Q: What does HSE06 with spin-orbit coupling give for K4Pd2PoSe2S [Cm]?
A: The Eg (HSE06+SOC) is 0.94 eV, the valence-band-edge spin splitting calculated with HSE06 is 297 meV, the HSE06 linear spin-splitting constant α_VBM is 1.70 eV Å, the proportion of Rashba-type spin texture at the VB edge calculated with HSE06 is 51 %, the proportion of spin along one axis at the top of the valence band (HSE06 functional) is 100 % and the overall single-axis fraction of the VBM spin texture (HSE06) is 100 %.

Q: What does HSE06 with spin-orbit coupling give for Ag₂Bi₄O₉C [Fmm2]?
A: The Eg (HSE06+SOC) is 1.94 eV, the valence-band-edge spin splitting calculated with HSE06 is 2 meV, the HSE06 linear spin-splitting constant α_VBM is 0.06 eV Å, the proportion of Rashba-type spin texture at the VB edge calculated with HSE06 is 60 %, the proportion of spin along one axis at the top of the valence band (HSE06 functional) is 99 % and the overall single-axis fraction of the VBM spin texture (HSE06) is 99 %.

Q: What does HSE06 with spin-orbit coupling give for InBiO₃ [Pna2₁]?
A: The Eg (HSE06+SOC) is 3.83 eV, the valence-band-edge spin splitting calculated with HSE06 is 0.000 meV, the conduction-band-edge spin splitting calculated with HSE06 is 172 meV, the valley splitting Δv of the valence band edge at the HSE06 level is 0.000 meV and the HSE06+SOC band gap indirectness (E_dir − Eg) is 0.11 eV.

Task: estimate the HSE06 with spin-orbit coupling result for PbRbAt₃ [R3c].
Answer: Eg (HSE06+SOC) 0.46 eV, valence-band-edge spin splitting calculated with HSE06 81 meV, HSE06 linear spin-splitting constant α_VBM 1.55 eV Å, proportion of Rashba-type spin texture at the VB edge calculated with HSE06 100 %, proportion of spin along one axis at the top of the valence band (HSE06 functional) 50 % and overall single-axis fraction of the VBM spin texture (HSE06) 50 %